Computed values

a-InGaZnO₄ slab with 6.9 surface OH per nm², reaction HfCl4 → HfCl3* + Cl* at a full inhibitor layer of (dimethylamino)trimethylsilane (bound by SiMe3(NMe2) + H* → SiC3H9* + C2H7N; 3.4 per nm²), less one molecule per cell,, 1.16 nm² of surface per supercell; optB88-vdW//r²SCAN+rVV10 (remark: not checked against measurements; from a constrained structure, not a true saddle; one patch of a glass that a learned potential made; the slab has a lower form; the top may be a constrained point on the way into the layer); saddle-point energy relative to the isolated reactants: -0.47 eV; transition-state destabilization by the inhibitor (positive if raised), inhibited minus uninhibited surface at their respective best sites: 1.23 eV
Hf(OtBu)4 adsorbed on hydroxylated anatase TiO2(001), with 4.7 terminal OH per nm², not dissociated, surface concentration 0.39E14 cm-2; r²SCAN+rVV10 (remark: not checked against measurements; the real surface's reconstruction is left out; at best metastable, as a reacted form is lower in r2SCAN+rVV10); E_ad (negative values indicate attraction to the surface): -1.44 eV